Task: estimate the DFT (r2SCAN) result for Fe5Al3 (space group Im-3m).
Answer: volumetric mass density 5.99 g/cm^3, energy relative to competing phases 101 meV/atom, cohesion energy 4.39 eV per atom and electronic density of states at the Fermi level N(E<sub>F</sub>) 0.78 per eV per atom

Q: What does Boltzmann equation in r²SCAN+rVV10, with Li's mass set to 63.5 give for Li2SiSe3 (space group Cc) (temperature: 300, mass of: Li, mass: 63.5)?
A: The relative coherence contribution to the lattice thermal conductivity at room temperature (BTE, r2SCAN, one element's mass changed) is 9.20 %, the relative weight of four-phonon processes in the scattering of heat-conducting phonons at room temperature after changing the mass of one atomic species (r2SCAN Boltzmann transport) is 12.0 %, the mean free path Λ<sub>50</sub> at which the normalized cumulative κ<sub>lat</sub> reaches 0.5 (r²SCAN BTE, one element's mass modified, T = 300 K) is 50.9 nm, the lattice thermal conductivity along the a axis at room temperature from the Boltzmann transport equation in r2SCAN with the atomic mass of one element changed is 1.54 W/mK, the κ<sub>l</sub>,b (300 K, BTE, r2SCAN, mass substitution on one element) is 1.69 W/mK and the phonon thermal conductivity in the c direction at room temperature from the BTE with r2SCAN force constants and one element assigned a different mass is 2.04 W/mK.

Task: estimate the DFT (r2SCAN) result for the (10-12) surface of InTi<sub>4</sub>N<sub>3</sub> (space group P6<sub>3</sub>/mmc).
Answer: E<sub>surf</sub> 1.94 J m-2

Q: What does DFT (r2SCAN) give for Ti<sub>5</sub>Al<sub>2</sub>Sn (space group Fmmm) (remark: the magnetic order is undecided)?
A: The magnetization M is 0.00 μB/atom.

Task: estimate the hybrid DFT (HSE06) result for FeAl<sub>3</sub> (space group P4<sub>2</sub>/mnm).
Answer: theoretical smallest valence-to-conduction band separation at the same k-point 1.40 eV

Task: estimate the DFT (r2SCAN) result for Ti<sub>2</sub>GeN (space group P6<sub>3</sub>/mmc).
Answer: ρ<sub>ph</sub>(300 K) along the best-conducting direction (r2SCAN) 15.28 μΩ·cm, maximum-to-minimum directional resistivity ratio from the r²SCAN functional 2.73, r2SCAN electron-phonon resistivity at 77 K in the Ziman approximation 2.03 μΩ·cm, r2SCAN relative temperature coefficient of the electron-phonon resistivity, d(ln ρ)/dT, at room temperature 0.416 % per K, electron transport lifetime τ<sub>tr</sub> at room temperature (Drude model, r2SCAN) 9.4 fs and Drude plasma frequency calculated with r2SCAN 5.20 eV

Task: estimate the DFT (r2SCAN) result for Hf<sub>2</sub>Se (space group P-3m1).
Answer: K<sub>0</sub> 121 GPa

Q: What does linear response in PBEsol give for TcSi (space group P213)?
A: The λ<sub>ep</sub> is 0.48.

Task: estimate the r²SCAN+rVV10 result for Tl<sub>2</sub>Ti<sub>2</sub>O<sub>5</sub> (space group C2/m).
Answer: enthalpy of formation -2.49 eV per atom

Q: What does r²SCANh, of the electrons alone, at long wavelengths give for NaTaS5 (space group P21/c)?
A: The birefringence magnitude is 0.511 and the refractive index is 2.380.

Q: What does DFT (r2SCAN) give for perovskite SrVO<sub>3</sub>?
A: The difference in reflectivity between polarization directions at a wavelength of 633 nm is 0 points, the imaginary part of the interband dielectric function averaged over 800–2500 nm is 0.143, the average C<sub>abs</sub>/V of a small sphere in water (λ = 700–1350 nm) is 21.7 μm² per μm³ and the average C<sub>abs</sub>/V of a small sphere in water (λ = 400–700 nm) is 3.0 μm² per μm³.

Q: What does DFT (r2SCAN) give for Tl<sub>2</sub>SrSe<sub>2</sub> (space group P-3m1)?
A: The atomic volume is 33.3 Å3/atom.

Q: What does DFT (r2SCAN) give for the (001) surface of Hf<sub>3</sub>Re<sub>2</sub>Au (space group P4/mmm)?
A: The E<sub>surf</sub> is 1.63 J m-2.

Q: What does phonons at Γ and the response to a field (r²SCAN+D4) give for AuSbSe (space group Pca2<sub>1</sub>)?
A: The static dielectric constant used in AMSET is 19.3 and the effective polar phonon frequency in energy units is 16 meV.

Task: estimate the rev-vdW-DF2 result for Bi<sub>3</sub>AsTe<sub>3</sub>S<sub>3</sub> (space group P1).
Answer: enthalpy of formation -0.23 eV per atom

Task: estimate the DFT (r2SCAN) result for rock-salt YTe.
Answer: shear modulus 25 GPa and Young's modulus of elasticity 66 GPa

Q: What does r²SCAN+rVV10 give for InSiS<sub>3</sub> (space group R-3)?
A: The enthalpy of formation is -0.74 eV per atom.

Q: What does DFT (r2SCAN) give for the (201) surface of MgRh<sub>2</sub>P (space group Pnma)?
A: The work function is 4.35 eV.

Task: estimate the DFT (r2SCAN) result for MgZn<sub>2</sub>Se<sub>3</sub> (space group Imm2).
Answer: r2SCAN λ<sub>ep</sub> at a hole doping of 0.1 h⁺/atom 0.30, ω<sub>log</sub> (r2SCAN, 0.1 holes/atom) 9.5 meV, superconducting T<sub>c</sub> from an anisotropic r2SCAN calculation at a hole concentration of 0.1 per atom 0.0 K and r2SCAN superconducting transition temperature at a doping of 0.1 holes per atom 0.0 K

Task: estimate the r²SCAN, from the optical spectrum result for La<sub>2</sub>In<sub>3</sub>Sn<sub>3</sub> (space group P4mm).
Answer: intraband plasma frequency 4.50 eV

Task: estimate the DFT (r2SCAN) result for the (103) surface of Mo<sub>5</sub>B<sub>3</sub> (space group I4/mcm).
Answer: E<sub>surf</sub> 3.27 J m-2

Task: estimate the hybrid DFT (HSE06) result for Ag<sub>2</sub>ZnIn<sub>2</sub>S<sub>5</sub> (space group C222<sub>1</sub>).
Answer: theoretical smallest valence-to-conduction band separation at the same k-point 1.73 eV

Task: estimate the DFT (r2SCAN) result for quadruple perovskite LaMn<sub>3</sub>Cr<sub>4</sub>O<sub>12</sub>.
Answer: magnetization M 0.00 μB/atom

Task: estimate the r²SCAN+rVV10 result for Ba<sub>2</sub>Pd (space group Pnma).
Answer: spin polarization P of the electric current (P < 0 for minority spin) 0.00 %, r.m.s. velocity on the Fermi surface 2.75 10⁵ m/s, smallest principal value of the plasma frequency tensor 1.57 eV, product of bulk resistivity and electron mean free path 32.7 10⁻¹⁶ Ω m², ρ<sub>0λ</sub> along the optimal transport axis 26.8 10⁻¹⁶ Ω m² and ρλ figure of merit along the least favorable axis 56.8 10⁻¹⁶ Ω m²

Q: What does r²SCAN+rVV10 with independent particles and HSE06's gap, where absorption reaches 1 per μm give for Ca3AlSb3 (space group Pnma) (remark: 0.74 eV above the gap)?
A: The photon energy at which the absorption coefficient reaches 1 μm⁻¹ is 1.51 eV.

Q: What does Boltzmann equation in r²SCAN+rVV10 give for ScTe<sub>2</sub> (space group Immm) (remark: without scattering by electrons; metallic, and in good metals electrons carry most of the heat; the lattice part leaves out scattering by electrons, so may be too high)?
A: The κ<sub>e</sub> at room temperature (Wiedemann–Franz, r2SCAN) is 18.00 W/mK, the κ<sub>L</sub>,max/κ<sub>L</sub>,min at room temperature (r2SCAN, BTE) is 1.27, the lattice thermal conductivity along the least conductive direction at room temperature (BTE, r2SCAN) is 2.51 W/mK and the isotropically averaged lattice contribution to the thermal conductivity at room temperature (vdW-corrected r2SCAN) is 2.75 W/mK.

Q: What does DFT (r2SCAN) give for Ti3NiAl2N (space group Fd-3m)?
A: The ρ<sub>ph</sub>(300 K) along the best-conducting direction (r2SCAN, SOC-corrected where applicable) is 69.31 μΩ·cm.

Task: estimate the hybrid DFT (HSE06) result for Na<sub>2</sub>Ni<sub>3</sub>O<sub>5</sub> (space group P-1).
Answer: enthalpy of formation -1.32 eV per atom

Q: What does r²SCAN+rVV10, from the optical spectrum give for Ho<sub>2</sub>ZnSb<sub>4</sub> (space group P-4m2)?
A: The intraband plasma frequency is 4.73 eV.

Q: What does r²SCAN+rVV10 give for the (10-10) surface of FeCo<sub>3</sub>Al<sub>2</sub> (space group P-3m1)?
A: The work function is 4.51 eV.

Task: estimate the DD-r²SCANH with spin-orbit coupling result for Tl<sub>3</sub>VSe<sub>4</sub> (space group I-43m).
Answer: DD-r²SCANH direct–fundamental gap difference E<sub>g</sub>,dir − E<sub>g</sub> 0.00 eV

Q: What does r²SCAN, from the Fermi surface give for TaNi<sub>4</sub>Al<sub>3</sub> (space group R-3m)?
A: The average plasma frequency is 3.56 eV.